Ca1 Mn1 P2 Zn1 in P2/m by r2SCAN meta-GGA -> ΔE$_f$ -0.92 eV/atom